Relaxed structures from a DFT study of an extra O atom in amorphous Ru80P20

They can include metastable forms, forms that only their symmetry keeps from distorting, and reference structures, such as a clean host or a free molecule. Many lattices were held, and may come from another functional. Learned potentials proposed many of the starting structures, and made any amorphous part.

A cell of the glass with one added O atom (1 O, 20 P and 80 Ru atoms), relaxed in r2SCAN:
101
Lattice="11.1225 -0.0369 0.0317 -0.0376 11.103 0.1489 0.0328 0.1496 10.9255" pbc="T T T"
P 10.014 -0.019 0.273
Ru 3.517 1.128 0.472
Ru 6.467 6.81 0.477
P 0.804 2.016 0.593
Ru 8.097 4.595 0.564
Ru 0.937 6.138 0.643
Ru 3.57 6.177 0.596
P 3.435 9.959 0.63
Ru 9.188 6.997 0.713
Ru 5.321 4.329 0.876
Ru 2.411 3.683 0.997
Ru 10.548 3.756 1.195
Ru 1.147 10.913 1.203
Ru 6.291 0.599 1.43
Ru 8.793 1.901 1.387
Ru 7.799 9.159 1.395
Ru 0.033 8.524 1.487
P 6.741 2.802 1.714
Ru 5.17 9.082 1.838
Ru 2.815 7.888 2.209
P 7.615 6.963 2.448
P 3.76 4.807 2.643
O 1.054 6 2.684
Ru 9.943 10.743 2.702
Ru 4.365 1.987 2.811
Ru 10.217 5.904 2.775
Ru 1.778 1.637 2.875
Ru 5.232 6.679 2.886
Ru 3.15 10.479 2.909
Ru 8.636 3.934 3.031
P 7.647 10.616 3.135
Ru 1.032 4.037 3.298
P 0.935 9.894 3.327
Ru 10.349 2.134 3.436
Ru 9.379 8.321 3.519
Ru 5.956 3.961 3.564
Ru 7.572 1.628 3.829
Ru 0.912 7.705 3.925
Ru 6.803 8.67 4.029
Ru 5.361 10.99 4.016
Ru 4.296 8.631 4.261
Ru 7.969 6.006 4.477
Ru 3.135 6.373 4.46
Ru 3.423 3.695 4.676
Ru 0.222 0.201 4.848
Ru 3.174 0.959 4.952
Ru 10.168 4.421 5.133
P 10.092 6.783 5.108
Ru 8.733 10.447 5.216
Ru 5.445 2.056 5.351
P 1.532 4.876 5.444
Ru 1.072 2.528 5.486
Ru 2.084 9.494 5.47
Ru 7.694 3.62 5.633
P 5.461 4.637 5.722
Ru 5.525 6.887 5.728
Ru 9.533 1.849 5.857
Ru 10.728 8.917 5.985
P 7.197 0.688 6.077
Ru 5.973 9.676 6.263
Ru 1.55 7.028 6.447
Ru 8.088 8.037 6.396
P 3.795 10.584 6.818
Ru 3.546 5.232 6.962
Ru 3.362 2.572 7.063
Ru 1.598 0.53 7.164
Ru 7.5 5.641 7.16
Ru 3.759 8.32 7.239
Ru 10.12 6.265 7.34
Ru 5.743 3.467 7.643
Ru 9.437 3.799 7.622
Ru 0.908 4.458 7.636
P 0.064 2.199 7.656
Ru 5.399 0.836 7.783
Ru 9.95 11.074 7.852
Ru 7.877 1.732 8.022
P 9.679 8.73 7.967
Ru 1.362 9.032 8.026
Ru 6.225 7.716 8.113
Ru 7.455 10.139 8.281
P 4.567 6.348 8.754
Ru 2.336 6.702 9.05
Ru 3.188 10.582 9.103
Ru 8.463 6.94 9.222
P 4.05 1.899 9.26
Ru 1.77 2.359 9.37
Ru 6.451 5.143 9.489
P 8.219 3.533 9.579
Ru 3.899 4.272 9.564
Ru 10.98 7.485 9.553
Ru 0.593 10.9 9.61
Ru 10.138 2.089 9.822
Ru 10.284 5.036 9.808
P 1.531 4.698 9.91
Ru 4.41 8.288 10.088
Ru 6.098 2.452 10.169
P 6.919 8.897 10.167
Ru 9.382 9.364 10.162
Ru 7.951 0.507 10.285
Ru 5.524 10.715 10.343
Ru 1.867 8.815 10.567

A cell of the glass with one added O atom (1 O, 20 P and 80 Ru atoms), relaxed in r2SCAN:
101
Lattice="11.1225 -0.0369 0.0317 -0.0376 11.103 0.1489 0.0328 0.1496 10.9255" pbc="T T T"
P 9.966 -0.031 0.283
Ru 6.36 6.832 0.333
Ru 8.03 4.6 0.485
Ru 3.697 6.022 0.531
Ru 9.603 6.63 0.463
Ru 3.586 1.328 0.56
P 0.728 2.09 0.622
P 3.397 10.058 0.741
Ru 2.269 3.757 0.831
Ru 5.017 3.847 0.965
Ru 1.054 6.331 0.988
Ru 10.586 4.032 1.209
Ru 1.146 10.961 1.203
Ru 8.796 2.073 1.306
Ru 6.348 0.733 1.379
Ru 8.119 8.455 1.644
Ru 10.784 8.487 1.636
Ru 5.429 9.243 1.791
Ru 2.944 8.07 1.946
P 6.768 2.872 2.053
P 7.428 6.354 2.371
P 3.593 4.851 2.623
Ru 5.065 6.803 2.745
Ru 9.819 10.917 2.739
Ru 1.809 1.843 2.796
P 7.584 10.421 2.826
Ru 4.456 1.984 2.878
Ru 10.389 6.122 2.854
Ru 3.269 10.738 2.916
Ru 8.663 4.105 3.001
Ru 1.258 4.571 3.156
Ru 10.454 2.291 3.304
P 1.002 10.053 3.298
Ru 6.039 4.496 3.542
Ru 7.944 1.527 3.712
Ru 1.106 7.84 3.733
Ru 6.814 8.444 3.943
Ru 9.462 8.439 3.945
Ru 5.614 10.979 4.01
Ru 4.274 8.707 4.179
Ru 3.078 6.4 4.43
Ru 3.464 3.71 4.636
Ru 8.133 6.133 4.565
Ru 0.272 0.3 4.774
Ru 3.146 1.203 4.881
Ru 10.286 4.435 5.031
P 10.45 6.811 5.148
Ru 5.638 2.103 5.282
Ru 8.69 10.48 5.325
Ru 5.596 6.738 5.438
Ru 1.042 2.606 5.462
Ru 7.776 3.658 5.479
P 1.589 4.892 5.506
Ru 2.146 9.583 5.506
Ru 9.524 1.888 5.732
P 5.419 4.486 5.723
P 6.843 0.315 5.966
Ru 10.785 9.164 6.127
Ru 5.918 9.305 6.246
Ru 1.292 7.079 6.379
O 3.245 11.022 6.454
Ru 8.211 8.036 6.597
Ru 3.714 7.92 6.748
Ru 3.526 5.268 6.886
Ru 1.524 0.503 7.187
Ru 3.201 2.66 7.165
Ru 7.311 5.56 7.165
Ru 9.89 6.057 7.237
Ru 4.933 0.549 7.432
Ru 7.511 1.676 7.63
P 0.08 2.227 7.638
Ru 9.291 3.635 7.632
Ru 9.794 0.175 7.705
Ru 5.633 3.448 7.676
Ru 0.883 4.389 7.681
Ru 1.508 9.033 8.046
P 9.753 8.884 8.073
P 4.418 9.453 8.226
Ru 7.467 10.108 8.247
Ru 6.115 7.739 8.347
Ru 2.429 6.808 8.98
Ru 8.408 6.868 9.12
P 4.155 1.823 9.174
P 4.6 6.328 9.271
Ru 10.967 7.386 9.311
Ru 1.775 2.184 9.363
Ru 6.437 5.062 9.45
Ru 3.782 4.194 9.506
Ru 2.981 10.773 9.458
Ru 0.426 10.868 9.585
P 8.235 3.187 9.659
Ru 10.18 4.942 9.661
Ru 10.263 2.139 9.888
P 1.385 5.001 9.936
Ru 8.049 0.651 9.996
Ru 6.117 2.448 10.162
Ru 4.222 8.471 10.34
Ru 9.322 9.245 10.276
Ru 5.59 10.845 10.275
P 6.996 9.04 10.41
Ru 1.558 8.8 10.629

A cell of the glass after its guest was taken out (20 P and 80 Ru atoms), relaxed in r2SCAN:
100
Lattice="11.1225 -0.0369 0.0317 -0.0376 11.103 0.1489 0.0328 0.1496 10.9255" pbc="T T T"
P 10.024 -0.018 0.282
Ru 6.375 6.928 0.277
Ru 9.644 6.684 0.423
Ru 3.624 1.337 0.534
Ru 8.026 4.707 0.531
Ru 3.696 6.038 0.526
P 3.407 10.074 0.708
P 0.692 2.103 0.813
Ru 2.271 3.733 0.809
Ru 1.079 6.309 0.87
Ru 4.998 3.829 0.986
Ru 10.567 4.033 1.206
Ru 1.187 10.974 1.214
Ru 8.735 2.094 1.285
Ru 6.347 0.695 1.395
Ru 10.902 8.447 1.671
Ru 8.175 8.476 1.655
Ru 5.4 9.224 1.736
Ru 2.817 8.114 1.893
P 6.706 2.836 2.151
P 7.363 6.406 2.377
P 3.599 4.852 2.636
Ru 5.012 6.813 2.71
Ru 9.8 10.87 2.713
Ru 10.443 6.11 2.821
Ru 1.839 1.825 2.916
Ru 4.46 1.976 2.905
P 7.574 10.391 2.874
Ru 3.288 10.756 2.923
Ru 8.661 4.086 2.998
Ru 1.283 4.569 3.119
Ru 10.43 2.26 3.277
P 1.024 10.067 3.312
Ru 6.037 4.544 3.56
Ru 7.947 1.488 3.725
Ru 1.095 7.894 3.918
Ru 6.8 8.427 3.958
Ru 9.467 8.4 3.96
Ru 5.573 10.979 4.028
Ru 4.231 8.717 4.135
Ru 3.079 6.387 4.467
Ru 3.432 3.674 4.646
Ru 8.143 6.098 4.556
Ru 0.232 0.285 4.772
Ru 10.302 4.41 5.007
Ru 3.314 1.03 5.081
P 10.498 6.769 5.142
Ru 5.684 2.113 5.235
Ru 8.751 10.463 5.318
Ru 1.089 2.537 5.43
Ru 7.779 3.642 5.487
P 1.562 4.847 5.473
Ru 2.292 9.808 5.452
Ru 5.63 6.739 5.566
P 5.367 4.491 5.734
Ru 9.526 1.881 5.758
P 6.916 0.349 5.982
Ru 10.892 9.15 6.09
Ru 5.869 9.429 6.234
Ru 1.258 6.923 6.512
Ru 8.156 8.033 6.502
Ru 3.61 7.97 6.681
Ru 3.47 5.287 6.887
Ru 1.579 0.562 7.135
Ru 3.15 2.667 7.181
Ru 7.285 5.51 7.197
Ru 9.802 6.016 7.2
Ru 4.881 0.66 7.344
P 0.038 2.165 7.646
Ru 0.81 4.345 7.642
Ru 9.773 0.103 7.715
Ru 7.503 1.586 7.732
Ru 5.619 3.403 7.667
Ru 9.239 3.59 7.666
P 9.706 8.861 8.002
Ru 1.55 9.085 7.97
Ru 5.995 7.647 8.108
P 4.347 9.544 8.099
Ru 7.461 9.934 8.341
Ru 2.418 6.815 9.001
Ru 8.333 6.974 9.107
P 4.226 1.845 9.176
Ru 10.961 7.373 9.192
P 4.604 6.338 9.308
Ru 1.774 2.226 9.374
Ru 2.984 10.827 9.397
Ru 3.768 4.183 9.511
Ru 6.426 5.062 9.473
Ru 0.461 10.922 9.559
P 8.293 3.25 9.744
Ru 10.153 4.969 9.653
P 1.388 4.927 9.862
Ru 10.292 2.149 9.953
Ru 8.07 0.575 10.054
Ru 6.216 2.442 10.195
Ru 4.208 8.516 10.253
Ru 9.462 9.239 10.298
Ru 5.563 10.875 10.27
Ru 1.525 8.827 10.545
P 7.084 9.174 10.53

A cell of the glass after its guest was taken out (20 P and 80 Ru atoms), relaxed in r2SCAN:
100
Lattice="11.1225 -0.0369 0.0317 -0.0376 11.103 0.1489 0.0328 0.1496 10.9255" pbc="T T T"
P 10.002 -0.029 0.304
Ru 6.415 6.915 0.327
Ru 3.45 1.138 0.496
Ru 8.041 4.606 0.523
Ru 3.896 5.926 0.492
Ru 9.572 6.692 0.486
P 0.746 2.053 0.692
P 3.364 9.909 0.711
Ru 1.064 6.305 0.829
Ru 2.352 3.693 0.924
Ru 5.031 3.659 0.879
Ru 10.586 3.921 1.205
Ru 8.871 1.982 1.338
Ru 1.07 10.934 1.266
Ru 6.216 0.753 1.423
Ru 8.123 8.711 1.602
Ru 10.806 8.481 1.664
P 6.895 2.883 1.843
Ru 5.327 9.168 1.899
Ru 3.055 7.808 2.002
P 7.745 6.481 2.191
P 3.69 4.857 2.595
Ru 10.44 6.051 2.808
Ru 9.786 10.843 2.787
Ru 1.757 1.71 2.935
Ru 4.342 1.977 2.877
Ru 5.338 6.745 2.886
P 7.495 10.5 2.91
Ru 3.161 10.553 2.931
Ru 8.663 4.056 3.013
Ru 1.243 4.387 3.242
Ru 10.405 2.237 3.416
P 0.897 10 3.36
Ru 5.886 4.081 3.483
Ru 1.165 7.786 3.718
Ru 7.823 1.502 3.755
Ru 9.442 8.296 3.915
Ru 5.42 11.011 4.038
Ru 6.838 8.619 4.127
Ru 4.277 8.647 4.227
Ru 3.164 6.342 4.336
Ru 7.827 6.127 4.428
Ru 3.481 3.678 4.727
Ru 0.201 0.234 4.866
Ru 3.219 1.015 5.061
Ru 10.214 4.425 5.06
P 10.583 6.744 5.082
Ru 5.574 2.11 5.202
Ru 8.687 10.425 5.32
Ru 1.03 2.583 5.423
Ru 7.682 3.706 5.5
P 1.618 4.899 5.502
Ru 2.105 9.576 5.5
P 5.489 4.703 5.69
Ru 9.505 1.89 5.795
Ru 5.555 6.954 5.779
P 7.125 0.667 6.064
Ru 10.737 9.023 6.111
Ru 5.961 9.663 6.321
Ru 1.471 7.074 6.364
Ru 8.1 8 6.408
Ru 3.567 5.315 6.934
P 3.755 10.522 6.865
Ru 3.232 2.693 7.15
Ru 1.563 0.58 7.185
Ru 7.386 5.583 7.236
Ru 9.976 6.204 7.19
Ru 3.76 8.275 7.312
Ru 9.372 3.767 7.544
P 0.041 2.224 7.64
Ru 5.674 3.474 7.597
Ru 5.353 0.847 7.741
Ru 0.891 4.421 7.662
Ru 9.9 11.14 7.798
Ru 7.844 1.657 8.011
P 9.668 8.747 8.051
Ru 1.384 9.034 8.06
Ru 6.189 7.767 8.198
Ru 7.5 10.079 8.341
P 4.568 6.362 8.859
Ru 2.356 6.738 9.105
Ru 8.447 6.921 9.145
P 3.91 1.824 9.232
Ru 3.116 10.607 9.158
Ru 1.651 2.341 9.412
Ru 3.798 4.183 9.436
Ru 11.003 7.328 9.351
P 8.132 3.502 9.502
Ru 6.325 5.072 9.557
Ru 0.521 10.918 9.602
Ru 10.036 2.07 9.747
Ru 10.174 4.927 9.737
Ru 6.075 2.295 9.929
P 1.405 4.815 9.973
Ru 4.281 8.327 10.159
Ru 7.926 0.433 10.303
Ru 9.461 9.249 10.273
P 7.002 9.117 10.4
Ru 5.424 10.766 10.406
Ru 1.666 8.844 10.638

A cell of the glass after its guest was taken out (20 P and 80 Ru atoms), relaxed in r2SCAN:
100
Lattice="11.1225 -0.0369 0.0317 -0.0376 11.103 0.1489 0.0328 0.1496 10.9255" pbc="T T T"
P 10.005 -0.007 0.32
Ru 3.474 1.098 0.451
Ru 6.492 6.811 0.451
P 0.848 1.974 0.576
Ru 8.118 4.564 0.61
Ru 3.538 6.225 0.6
Ru 9.319 6.914 0.564
P 3.407 9.93 0.641
Ru 0.847 6.082 0.789
Ru 2.39 3.719 0.925
Ru 5.281 4.368 0.938
Ru 1.115 10.89 1.248
Ru 10.625 3.749 1.296
Ru 6.329 0.572 1.427
Ru 8.802 1.903 1.396
Ru 7.882 9.078 1.425
Ru -0.017 8.45 1.589
P 6.715 2.778 1.7
Ru 5.158 9.072 1.848
Ru 2.651 7.875 2.203
P 7.708 6.901 2.366
P 3.648 4.858 2.635
Ru 4.369 1.98 2.778
Ru 10.205 5.947 2.777
Ru 9.921 10.746 2.766
Ru 1.751 1.768 2.865
Ru 5.274 6.632 2.851
Ru 3.094 10.483 2.922
Ru 8.65 3.908 3.057
Ru 1.21 4.628 3.127
P 7.631 10.558 3.151
Ru 10.366 2.108 3.418
P 0.894 9.797 3.37
Ru 5.993 3.932 3.568
Ru 9.345 8.332 3.649
Ru 7.639 1.59 3.855
Ru 0.87 7.59 3.996
Ru 6.766 8.617 4.024
Ru 5.35 10.974 3.979
Ru 4.263 8.602 4.231
Ru 7.899 6.006 4.449
Ru 3.105 6.361 4.423
Ru 3.405 3.675 4.638
Ru 0.263 0.212 4.847
Ru 3.144 0.965 4.932
Ru 10.219 4.381 5.072
P 10.056 6.725 5.106
Ru 5.435 2.056 5.323
Ru 8.734 10.44 5.279
P 1.518 4.888 5.414
Ru 1.066 2.543 5.476
Ru 2.107 9.493 5.481
Ru 7.696 3.599 5.652
P 5.447 4.627 5.704
Ru 5.546 6.885 5.722
Ru 9.548 1.863 5.843
Ru 10.751 8.929 6.011
P 7.142 0.654 6.066
Ru 5.972 9.651 6.241
Ru 8.123 8.013 6.4
Ru 1.574 7.03 6.459
P 3.798 10.588 6.809
Ru 3.367 2.567 7.047
Ru 3.563 5.219 6.962
Ru 1.601 0.561 7.161
Ru 7.492 5.617 7.165
Ru 3.771 8.325 7.242
Ru 10.123 6.231 7.301
Ru 5.722 3.475 7.646
Ru 9.438 3.783 7.633
Ru 0.92 4.479 7.616
P 0.075 2.225 7.672
Ru 5.383 0.837 7.786
Ru 9.953 11.113 7.867
Ru 7.87 1.718 7.974
P 9.72 8.765 7.985
Ru 1.376 9.054 8.028
Ru 6.22 7.727 8.101
Ru 7.467 10.114 8.292
P 4.59 6.341 8.754
Ru 2.357 6.722 9.025
Ru 8.486 6.975 9.118
Ru 3.19 10.582 9.101
P 4.058 1.922 9.267
Ru 1.78 2.394 9.36
Ru 6.475 5.138 9.506
Ru 10.996 7.459 9.47
P 8.216 3.498 9.598
Ru 3.91 4.297 9.579
Ru 0.617 10.93 9.63
Ru 10.159 2.095 9.853
P 1.488 4.768 9.898
Ru 10.243 5.029 9.855
Ru 4.395 8.296 10.071
Ru 6.098 2.483 10.2
P 6.917 8.938 10.213
Ru 9.43 9.387 10.181
Ru 7.961 0.508 10.265
Ru 5.509 10.736 10.334
Ru 1.827 8.806 10.583

A cell of the glass after its guest was taken out (20 P and 80 Ru atoms), relaxed in r2SCAN:
100
Lattice="11.1225 -0.0369 0.0317 -0.0376 11.103 0.1489 0.0328 0.1496 10.9255" pbc="T T T"
P 10.015 -0.026 0.275
Ru 6.37 6.918 0.278
Ru 9.62 6.685 0.419
Ru 3.622 1.34 0.53
Ru 8.002 4.684 0.505
Ru 3.678 6.032 0.535
P 3.398 10.083 0.711
Ru 2.237 3.697 0.779
Ru 1.065 6.327 0.865
P 0.588 2.129 0.99
Ru 4.968 3.831 1
Ru 10.546 4.096 1.192
Ru 1.188 11.005 1.223
Ru 8.737 2.095 1.274
Ru 6.366 0.691 1.406
Ru 8.163 8.48 1.645
Ru 10.885 8.461 1.655
Ru 5.398 9.224 1.745
Ru 2.833 8.109 1.897
P 6.707 2.844 2.133
P 7.376 6.399 2.372
P 3.589 4.852 2.639
Ru 5.024 6.8 2.713
Ru 9.806 10.876 2.71
Ru 10.441 6.134 2.819
Ru 4.482 1.968 2.912
P 7.591 10.391 2.887
Ru 3.294 10.751 2.929
Ru 1.88 1.83 2.968
Ru 8.649 4.096 2.989
Ru 1.283 4.578 3.091
Ru 10.446 2.282 3.236
P 1.022 10.063 3.302
Ru 6.027 4.526 3.573
Ru 7.965 1.506 3.721
Ru 1.093 7.89 3.902
Ru 9.469 8.413 3.946
Ru 6.799 8.42 3.951
Ru 5.589 10.973 4.032
Ru 4.236 8.708 4.13
Ru 3.071 6.383 4.458
Ru 3.409 3.662 4.642
Ru 8.154 6.104 4.556
Ru 0.238 0.29 4.763
Ru 10.306 4.407 4.998
Ru 3.34 1.015 5.106
P 10.493 6.778 5.137
Ru 5.708 2.109 5.248
Ru 8.771 10.474 5.303
Ru 1.103 2.523 5.447
Ru 2.295 9.801 5.446
Ru 7.795 3.648 5.487
P 1.542 4.845 5.464
Ru 5.625 6.733 5.556
P 5.346 4.482 5.745
Ru 9.535 1.879 5.767
P 6.923 0.318 5.968
Ru 10.9 9.146 6.086
Ru 5.852 9.411 6.23
Ru 1.262 6.923 6.504
Ru 8.133 8.033 6.514
Ru 3.607 7.955 6.688
Ru 3.451 5.273 6.88
Ru 1.564 0.539 7.134
Ru 3.155 2.644 7.187
Ru 7.29 5.514 7.185
Ru 9.815 6.024 7.198
Ru 4.91 0.651 7.357
Ru 0.81 4.336 7.639
Ru 9.771 0.085 7.733
Ru 7.52 1.603 7.677
P 0.035 2.154 7.654
Ru 5.631 3.391 7.673
Ru 9.246 3.592 7.67
P 9.703 8.846 7.987
Ru 1.555 9.081 7.974
Ru 5.99 7.649 8.122
P 4.345 9.535 8.099
Ru 7.432 9.959 8.333
Ru 2.421 6.817 9.005
Ru 8.338 6.965 9.094
P 4.259 1.849 9.183
Ru 10.961 7.382 9.206
P 4.602 6.339 9.332
Ru 1.797 2.215 9.362
Ru 6.421 5.067 9.45
Ru 2.998 10.835 9.392
Ru 3.759 4.181 9.518
Ru 10.146 4.98 9.641
Ru 0.47 10.925 9.571
P 8.307 3.201 9.738
P 1.377 4.931 9.856
Ru 8.087 0.612 10.012
Ru 10.337 2.16 9.985
Ru 6.216 2.464 10.223
Ru 4.215 8.523 10.266
Ru 9.43 9.255 10.273
Ru 5.578 10.893 10.282
Ru 1.541 8.838 10.549
P 7.062 9.161 10.519

A cell of the glass with one added O atom (1 O, 20 P and 80 Ru atoms), relaxed in r2SCAN:
101
Lattice="10.9664 0.1752 0.0706 0.176 11.0493 0.0151 0.0717 0.0145 11.1992" pbc="T T T"
Ru 10.631 6.364 0.136
Ru 10.503 1.359 0.201
Ru 7.798 5.495 0.233
Ru 7.934 10.524 0.197
Ru 5.16 5.829 0.417
P 2.311 7.708 0.901
Ru 5.453 10.562 1.152
O 9.071 0.484 1.315
Ru 6.868 3.271 1.504
Ru 2.962 3.375 1.561
P 3.241 0.493 1.653
Ru 8.71 7.614 1.701
Ru 9.457 4.007 1.824
Ru 4.438 8.271 1.84
Ru 0.907 5.04 2.019
P 6.35 6.968 2.002
Ru 1.102 10.728 1.968
Ru 0.686 2.327 2.145
Ru 0.407 7.841 2.135
Ru 3.224 5.921 2.341
Ru 9.633 9.9 2.357
Ru 7.443 0.934 2.464
Ru 4.985 1.765 2.661
Ru 5.029 4.351 2.846
Ru 6.987 9.31 2.754
P 9.835 6.032 2.963
Ru 7.555 5.434 3.132
P 9.009 2.43 3.365
Ru 2.434 1.181 3.663
Ru 4.54 10.243 3.704
Ru 2.566 8.004 3.784
Ru 2.821 3.785 4.114
Ru 5.008 6.879 4.072
Ru 6.832 2.981 4.17
Ru 10.921 3.938 4.173
P 6.229 0.346 4.27
Ru 10.71 1.145 4.282
Ru 0.233 9.364 4.296
Ru 0.469 6.513 4.421
Ru 8.931 8.005 4.424
P 2.38 10.168 4.625
Ru 8.634 10.541 4.627
P 7.087 6.776 5.014
Ru 4.482 1.91 5.188
Ru 4.982 4.432 5.43
Ru 6.426 9.029 5.371
Ru 3.013 6.218 5.543
Ru 9.075 2.831 5.654
P 1.331 4.692 5.725
Ru 3.836 8.83 5.944
Ru 7.646 4.842 6.08
Ru 0.661 2.333 6.227
Ru 6.982 1.119 6.344
P 10.131 7.085 6.311
Ru 1.187 10.709 6.492
Ru 1.262 8.072 6.599
Ru 9.717 9.368 6.654
Ru 3.026 3.526 6.786
Ru 10.258 4.811 6.8
Ru 5.392 6.652 6.759
Ru 9.632 0.897 6.975
P 2.698 1.263 7.033
Ru 4.817 11.073 6.976
Ru 7.919 7.388 7.141
P 7.552 10.047 7.112
Ru 5.267 2.521 7.72
P 6.255 4.611 7.774
P 3.366 7.33 7.884
Ru 1.718 5.689 7.963
Ru 7.932 2.634 8.076
Ru 5.755 8.876 8.111
Ru 2.851 9.56 8.354
Ru 10.476 3.005 8.702
Ru 4.16 5.159 8.668
Ru 10.265 7.235 8.661
Ru 11.093 9.806 8.677
Ru 1.034 0.889 8.849
Ru 8.492 5.075 8.789
Ru 6.405 0.4 8.966
Ru 3.677 0.953 9.142
Ru 8.409 9.29 9.132
Ru 2.294 3.311 9.245
Ru 6.405 6.546 9.223
P 10.99 5.124 9.332
Ru 9.095 0.714 9.406
Ru 1.523 7.832 9.921
Ru 6.3 3.949 10.058
Ru 4.147 7.622 10.102
P 5.125 9.924 10.092
P 8.656 7.355 10.384
Ru 8.818 3.245 10.63
P 4.032 3.887 10.637
P 0.962 10.424 10.677
P 7.195 1.669 10.859
Ru 2.49 5.556 11.007
Ru 0.444 3.583 11.115
Ru 10.287 8.961 11.113
Ru 2.131 1.487 11.169
Ru 4.945 1.923 11.184
Ru 6.577 8.314 11.164
Ru 3.081 9.822 11.211

A cell of the glass with one added O atom (1 O, 20 P and 80 Ru atoms), relaxed in r2SCAN:
101
Lattice="10.9664 0.1752 0.0706 0.176 11.0493 0.0151 0.0717 0.0145 11.1992" pbc="T T T"
Ru 10.584 6.401 0.092
Ru 2.925 9.859 0.083
Ru 7.935 10.464 0.201
Ru 7.802 5.555 0.273
Ru 5.118 5.891 0.428
Ru 10.064 0.762 0.654
P 2.371 7.676 0.826
Ru 5.408 10.623 1.135
P 3.219 0.84 1.306
Ru 2.83 3.249 1.494
Ru 6.881 3.342 1.459
Ru 8.754 7.684 1.709
Ru 9.396 4.022 1.837
Ru 4.413 8.321 1.856
Ru 0.869 5.043 1.972
P 6.335 7.022 2.014
Ru 0.478 2.188 2.122
Ru 0.447 7.847 2.053
Ru 1.085 10.644 2.207
Ru 7.611 0.958 2.318
Ru 9.607 10.022 2.306
Ru 3.097 6.037 2.407
Ru 5.035 1.814 2.569
Ru 4.968 4.41 2.71
Ru 7.001 9.394 2.683
P 9.829 6.046 2.938
Ru 7.556 5.534 3.193
P 9.24 2.256 3.285
Ru 2.462 1.356 3.466
O 2.75 10.258 3.678
Ru 4.77 10.198 3.824
Ru 2.582 8.182 3.853
Ru 6.847 2.999 4.139
Ru 2.802 3.81 4.068
Ru 5.027 6.964 4.087
P 6.316 0.543 4.18
Ru 10.917 4.05 4.169
Ru 0.569 6.577 4.327
Ru 11.089 9.423 4.322
Ru 8.946 7.919 4.352
Ru 10.911 1.039 4.466
Ru 8.59 10.569 4.548
Ru 4.551 1.983 5.13
P 7.062 6.738 5.1
Ru 5.038 4.517 5.224
Ru 6.563 9.003 5.327
Ru 9.102 2.82 5.547
Ru 2.989 6.253 5.543
P 1.326 4.705 5.734
Ru 2.531 10.945 5.671
Ru 3.993 8.737 5.974
Ru 7.61 4.735 6.109
P 10.159 7.045 6.238
Ru 6.959 1.22 6.343
Ru 0.784 2.439 6.261
P 0.56 10.301 6.419
Ru 1.218 8.088 6.534
Ru 9.474 9.294 6.614
Ru 3.187 3.76 6.773
Ru 10.239 4.766 6.825
Ru 5.377 6.516 6.826
Ru 4.893 11.01 6.916
Ru 9.699 0.952 6.958
P 3.088 1.557 7.142
P 7.438 10.162 7.12
Ru 7.896 7.214 7.197
P 6.188 4.508 7.782
P 3.341 7.225 7.865
Ru 1.703 5.595 8.047
Ru 5.237 2.475 8.051
Ru 7.989 2.604 8.146
Ru 5.776 8.82 8.072
Ru 1.261 0.796 8.256
Ru 2.911 9.451 8.265
Ru 10.269 7.198 8.59
Ru 10.572 2.865 8.697
Ru 10.997 9.759 8.673
Ru 8.489 5.037 8.818
Ru 4.17 5.163 8.817
Ru 6.535 0.371 9.03
Ru 8.417 9.237 9.075
Ru 2.413 3.184 9.249
Ru 3.673 0.665 9.274
P 10.884 5.055 9.342
Ru 6.446 6.541 9.283
Ru 9.125 0.7 9.477
Ru 1.504 7.827 9.913
Ru 6.372 4.025 10.1
Ru 4.125 7.725 10.059
P 5.112 9.868 10.109
P 8.692 7.397 10.366
P 0.925 10.461 10.451
Ru 8.858 3.19 10.66
P 4.079 3.986 10.836
Ru 5.011 1.922 10.94
Ru 2.271 5.463 10.863
Ru 1.68 1.371 10.981
P 7.272 1.605 11.073
Ru 0.405 3.538 11.142
Ru 6.611 8.303 11.211
Ru 10.252 9.066 11.155
